{"compound": "CsGeO6Br", "space_group": "#149", "system": "cell parameters taken from CsGeO6I", "method": "MACE-MPA-0 (machine-learned potential)", "isotropic shear modulus μ (Hill approximation) [GPa]": 13.26, "modulus of elasticity (Hill average) [GPa]": 34.95, "c11 [GPa]": 94.25, "c12 [GPa]": 45.24, "c13 [GPa]": 3.47, "c33 [GPa]": 39.73}
{"compound": "Pb3S2Te", "space_group": "C2/m", "system": "C2/m order", "method": "PET-OMat-S (machine-learned potential)", "average volume per atom [Å³ per atom]": 30}
{"compound": "K2IrBr5", "space_group": "#123", "method": "PBEsol", "density of states within about 0.2 eV of the Fermi energy [states/eV per atom]": 0.673}
{"compound": "Ti6CuGa2", "space_group": "#189", "method": "MACE-MPA-0 (machine-learned potential)", "isotropic shear modulus μ (Hill approximation) [GPa]": 40.47, "modulus of elasticity (Hill average) [GPa]": 108.3, "c11 [GPa]": 171.2, "c12 [GPa]": 93.31, "c13 [GPa]": 93.15, "c33 [GPa]": 119.8}
{"compound": "Mg4CdSnS6", "space_group": "#10", "method": "PBEsol", "calculated VBM–CBM gap [eV]": 0.4}
{"compound": "Cs2KSnOF5", "space_group": "#107", "method": "PBEsol", "K0 [GPa]": 33}
{"compound": "MgCd3Se3Te", "space_group": "#25", "system": "biaxially strained by -0.5% in the (001) plane", "method": "r2SCAN", "longest Cd bond length in the first coordination shell [Å]": 2.994, "relative change in the (001) interplanar spacing [%]": 0.402}
{"compound": "PdIn", "space_group": "#221", "method": "vdW-DF-cx", "calculated VBM–CBM gap [eV]": 0.0, "experimental value": "band gap = 0 eV (B2, a metal, no gap)"}